Calculated properties

[r2SCAN] Nb3P in I-4: formation energy per atom = -0.70 eV per atom
[r2SCAN and r2SCAN+rVV10] AlSb in F-43m (remark: signs depend on the cell's orientation): ionic Pockels coefficient r41 = 0.60 pm/V
[r2SCAN] B4C in Cm: fixed-lattice el-ph contribution to dE_g/dT at 300 K = -0.21 meV/K, electron-phonon zero-point renormalization of the band gap (fixed lattice) = -215 meV, fixed-lattice el-ph ΔEg(300 K) including ZPR = -240 meV
[r2SCAN + spin-orbit coupling] Cu2CdSiS4 in Pmn21: intrinsic electrical conductivity in the a direction divided by the relaxation time at 900 K = 0.0013 ×10¹⁸ per Ω m s, intrinsic b-axis conductivity per unit relaxation time (σb/τ) at T = 900 K = 0.00071 ×10¹⁸ per Ω m s, intrinsic c-axis conductivity normalised by the relaxation time τ at 900 K = 0.00097 ×10¹⁸ per Ω m s
[r2SCAN] SrSb2O6 in P63/mcm: highest LO frequency of the IR-active modes = 695 cm-1
[r2SCAN+rVV10] Ba2Sr2P2O in I4/mmm: average vibrational frequency of the barium atoms = 75 cm-1, average vibrational frequency of the strontium atoms = 126 cm-1, average vibrational frequency of the phosphorus atoms = 175 cm-1, average vibrational frequency of the oxygen atoms = 315 cm-1
[HSE06 + spin-orbit coupling] CsGeTaS5 in P-1: 900 K conductivity-to-relaxation-time ratio (undoped) = 0.00039 ×10¹⁸ per Ω m s
[r2SCAN+rVV10] IrAsS4 in C2/m, calculated at 600 K: median phonon group velocity (heat-carrying modes, κ_max direction) = 2.8 km s⁻¹, median lifetime of phonons carrying heat along the best-conducting direction = 7.8 ps
[HSE06 + spin-orbit coupling] delafossite LuAgO2, hole transport: Seebeck coefficient S at T = 300 K and doping concentration 1e+18 cm⁻³ = 695 μV K⁻¹, Seebeck coefficient S at T = 300 K and doping concentration 1e+19 cm⁻³ = 497 μV K⁻¹, Seebeck coefficient S at T = 300 K and doping concentration 1e+20 cm⁻³ = 302 μV K⁻¹, Seebeck coefficient S at T = 300 K and doping concentration 1e+21 cm⁻³ = 132 μV K⁻¹
[r2SCAN] LaAgMo2O8 in I-4: ν of the strongest IR band = 778 cm-1, IR intensity of the most intense mode = 3810 km/mol, total infrared intensity = 10312 km/mol, highest LO frequency of the IR-active modes = 896 cm-1
[r2SCAN + spin-orbit coupling] MgBeS2 in I-42d, hole transport: Seebeck coefficient S at T = 300 K and doping concentration 1e+18 cm⁻³ = 594 μV K⁻¹, Seebeck coefficient S at T = 300 K and doping concentration 1e+19 cm⁻³ = 400 μV K⁻¹, Seebeck coefficient S at T = 300 K and doping concentration 1e+20 cm⁻³ = 225 μV K⁻¹, Seebeck coefficient S at T = 300 K and doping concentration 1e+21 cm⁻³ = 95 μV K⁻¹
[r2SCAN + spin-orbit coupling] dolomite-type BaSn(BO3)2, hole transport (remark: The holes are so heavy that they may hop rather than move in bands, which the calculation assumes): maximum S²σ/τ at 300 K = 20 ×10¹⁰ W/(m K² s), maximum S²σ/τ at 600 K = 19 ×10¹⁰ W/(m K² s), maximum S²σ/τ at 900 K = 18 ×10¹⁰ W/(m K² s)
[r2SCAN and r2SCAN+rVV10] BiO(IO3) in Pca21: electronic contribution to the dielectric constant = 5.34, ε_ion = 23.0, refraction index = 2.31, birefringence Δn = 0.124, below-bandgap Fresnel reflectance = 0.157, high-frequency polarizability α∞ = 12.5 Å³ per formula unit
[r2SCAN+U and HSE06] CsVOF3 in Pbam: highest LO frequency of the IR-active modes = 1045 cm-1
[r2SCAN] Mg2Pd in Fd-3m: maximum phonon wavenumber = 314 cm-1, mean vibrational frequency = 179 cm-1, Debye characteristic temperature from the first moment of the phonon spectrum = 344 K, maximum phonon gap width Δω_max = 9 cm-1, zero-point energy = 33.4 meV atom⁻¹, constant-volume specific heat capacity at 298 K = 0.449 J g⁻¹ K⁻¹
[r2SCAN+rVV10] CuGaTeSe in R3m: averaged Cu self-IFC = 93 N/m, averaged Ga self-IFC = 100 N/m, averaged Te self-IFC = 156 N/m, averaged Se self-IFC = 95 N/m
[r2SCAN+U and HSE06] Ca3Mn2O6 in I4/mmm: electronic contribution to the dielectric constant = 4.40, ε_ion = 31.7, refraction index = 2.10, birefringence Δn = 0.090, below-bandgap Fresnel reflectance = 0.125, high-frequency polarizability α∞ = 16.9 Å³ per formula unit
[r2SCAN] AcOCl in P4/nmm: average vibrational frequency of the actinium atoms = 106 cm-1, average vibrational frequency of the oxygen atoms = 365 cm-1, average vibrational frequency of the chlorine atoms = 146 cm-1
[r2SCAN + spin-orbit coupling] CaPd3O4 in Pm-3n, electrons (remark: The undoped crystal's own electrons and holes change the coefficient by 10 μV/K or more up to 10²⁰ per cm³ at 300 K, up to 10²¹ at 600 K and up to 10²¹ at 900 K, and the second set's often at heavier doping and lower temperature too. Those values, of which some even have their sign reversed, hang on the overlap, and on giving electrons and holes the same relaxation time. r2SCAN can close a real gap): maximum S²σ/τ at 300 K = 10 ×10¹⁰ W/(m K² s), maximum S²σ/τ at 600 K = 10 ×10¹⁰ W/(m K² s), maximum S²σ/τ at 900 K = 6.1 ×10¹⁰ W/(m K² s)
[HSE06 + spin-orbit coupling] In5SnSb3Te in P1, electrons: Seebeck coefficient S at T = 600 K and doping concentration 1e+18 cm⁻³ = -108 μV K⁻¹, Seebeck coefficient S at T = 600 K and doping concentration 1e+19 cm⁻³ = -60 μV K⁻¹
[HSE06 + spin-orbit coupling] β-SnSe: S_undoped(300 K) with DOS scattering = 477 μV K⁻¹, S_undoped(600 K) with DOS scattering = 159 μV K⁻¹, S_undoped(900 K) with DOS scattering = 31 μV K⁻¹
[HSE06] SnGe2F8 in C2/m: electronic contribution to the dielectric constant = 2.62, refraction index = 1.62, birefringence Δn = 0.095, below-bandgap Fresnel reflectance = 0.056, high-frequency polarizability α∞ = 13.6 Å³ per formula unit
[r2SCAN] LaV3O9 in C2221 (remark: without LO-TO splitting): maximum zone-center phonon frequency (no LO-TO splitting) = 995 cm-1
[r2SCAN+U+rVV10 and HSE06] CsMnBr3 in P63/mmc: electronic contribution to the dielectric constant = 3.25, ε_ion = 4.14, refraction index = 1.80, birefringence Δn = 0.050, below-bandgap Fresnel reflectance = 0.082, high-frequency polarizability α∞ = 16.3 Å³ per formula unit
[r2SCAN] CsCuC2 in P42/mmc: electronic contribution to the dielectric constant = 3.52, ε_ion = 3.24, refraction index = 1.88, birefringence Δn = 0.335, below-bandgap Fresnel reflectance = 0.093, high-frequency polarizability α∞ = 12.2 Å³ per formula unit
[r2SCAN+rVV10] K2NaInAs2 in Ibam: formation energy per atom = -0.65 eV per atom
[PBEsol+U] GeTa3(PO4)6 in R3: highest LO frequency of the IR-active modes = 1230 cm-1
[r2SCAN+U] Cr2MoSiO6 in P1: phonon free energy Fph(50 K) = 78 meV atom⁻¹, phonon free energy Fph(100 K) = 78 meV atom⁻¹, phonon free energy Fph(200 K) = 72 meV atom⁻¹, phonon free energy Fph(298 K) = 61 meV atom⁻¹, phonon free energy Fph(600 K) = -9 meV atom⁻¹, phonon free energy Fph(1000 K) = -155 meV atom⁻¹
[r2SCAN + spin-orbit coupling] orthorhombic PdS2 (remark: The undoped crystal's own electrons and holes change the coefficient by 10 μV/K or more up to 10¹⁹ per cm³ at 300 K, up to 10²⁰ at 600 K and up to 10²⁰ at 900 K, and the second set's often at heavier doping and lower temperature too. Those values, of which some even have their sign reversed, hang on the gap, and on giving electrons and holes the same relaxation time. r2SCAN usually makes a gap too narrow. HSE06 gives these bands a gap of 0.86 eV): S_undoped(300 K) with DOS scattering = 68 μV K⁻¹, S_undoped(600 K) with DOS scattering = 89 μV K⁻¹, S_undoped(900 K) with DOS scattering = 95 μV K⁻¹
[r2SCAN] HfF4 in C2/c: Fröhlich coupling constant α for electrons = 4.91, conduction-band polaron binding energy = 318 meV, effective mass of the electron polaron = 4.6 m_e, Frohlich coupling strength for holes = 9.48, average LO phonon energy = 60 meV
[r2SCAN] GaPO3Se in P1: max. longitudinal piezo coefficient e = 0.37 C m⁻², maximum longitudinal piezoelectric strain constant = 6.5 pC/N, highest piezoelectric d constant for shear deformation = 17.4 pC/N, unsigned hydrostatic piezo coefficient dh = 3.7 pC/N, largest longitudinal piezoelectric voltage constant = 146 mV m/N, max. coupling kt² = 3.5 %
[r2SCAN] ZnS in P3m1 (remark: signs depend on the cell's orientation): electronic term of the EO tensor element r33 = 1.55 pm/V, electronic term of the EO tensor element r13 = -0.72 pm/V, electronic term of the EO tensor element r51 = -0.72 pm/V, electronic term of the EO tensor element r22 = 0.00 pm/V